Calculated properties

With r2SCAN, we obtain for LaNiCu2 (space group R3m) a magnitude of e²qQ/h at the Ni site of 19.7 MHz and a highest ν$_{NQR}$(Ni) of 9.87 MHz.
With r2SCAN, we obtain for K$_5$CmMo$_4$O$_{16}$ (space group P2/m) a calculated direct band gap of 3.64 eV.
With r2SCAN, we obtain for GdCuAl$_3$ (space group I4mm) (remark: metallic, and in good metals electrons carry most of the heat) a B/G of 1.68, a longitudinal speed of sound of 5.50 km s⁻¹, a speed of sound (transverse waves) of 3.17 km s⁻¹, a Debye-averaged speed of sound of 3.52 km s⁻¹, a θ$_{Debye}$ of 398 K and a glass limit of κ$_{lat}$ of 0.95 W m⁻¹ K⁻¹.
Calculations on RbSr$_2$IO$_6$ (space group P2$_1$/c) with r2SCAN yield a calculated band gap of 3.5 eV.
Calculations on Zr2MnPt (space group P4/mmm) with r2SCAN yield a closest Zr–Pt contact distance of 2.89 Å and a closest Zr–Mn contact distance of 2.90 Å.
With r2SCAN+rVV10, we obtain for C$_{14}$H$_{14}$F$_3$NO$_2$ (space group P$\bar{1}$) a ⟨V$_{Bader}$⟩(C) of 8.7 Å³, a ⟨V$_{Bader}$⟩(H) of 6.2 Å³, a ⟨V$_{Bader}$⟩(O) of 16.8 Å³, a ⟨V$_{Bader}$⟩(N) of 10.4 Å³ and a ⟨V$_{Bader}$⟩(F) of 15.0 Å³.
With r2SCAN+U, we obtain for Na2CaCuF6 (space group P21/c) an absolute difference between majority- and minority-spin VBM energies of 0.54 eV and a CBM offset between the two spin channels of 2.61 eV.
Calculations on BaZnOS (space group P3m1) with r2SCAN yield a main component V$_{zz}$ of the EFG tensor at Ba of 9.57 ×10²¹ V/m², an electric field gradient asymmetry η at the barium nucleus of 0.00, a magnitude of e²qQ/h at the Ba site of 54.6 MHz, a highest ν$_{NQR}$(Ba) of 27.3 MHz, a main component V$_{zz}$ of the EFG tensor at Zn of -6.81 ×10²¹ V/m² and an electric field gradient asymmetry η at the zinc nucleus of 0.00.